| compound | space group | system | method | thermoelectric power at 900 K and a carrier density of 1e+18 cm⁻³ [μV K⁻¹] | thermoelectric power at 900 K and a carrier density of 1e+19 cm⁻³ [μV K⁻¹] | thermoelectric power at 900 K and a carrier density of 1e+20 cm⁻³ [μV K⁻¹] | thermoelectric power at 900 K and a carrier density of 1e+21 cm⁻³ [μV K⁻¹] |
|---|---|---|---|---|---|---|---|
| Ba1 O12 Sr3 Zr4 | Pm | CB electrons | HSE06 + SOC | -700 | -503 | -311 | -144 |